{"formula": "NO adsorbed on NH2/NH3-terminated GaN(0001), 3 NH2 and 1 NH3 per 4 top Ga atoms", "case": "molecular adsorption, coverage 0.95 nm⁻²", "xc": "r2SCAN+rVV10", "remark": "the slab has an unscreened polarization field", "smallest H-acceptor separation among surface-donated N-H···N hydrogen bonds [Å]": 2.36, "largest Δd(N-O) on adsorption [Å]": 0.009}
{"formula": "acetic acid adsorbed on Si(111), with one F on each top Si atom", "case": "coverage 0.87 per nm², intact", "xc": "r2SCAN+rVV10", "remark": "an idealized termination", "O-H(ads)···F hydrogen bond length (shortest, H···F) [Å]": 1.83, "largest Δd(C-O) on adsorption [Å]": -0.032, "largest change in d(C–C) from the free to the adsorbed molecule [Å]": -0.009, "largest Δd(O-H) on adsorption [Å]": 0.007}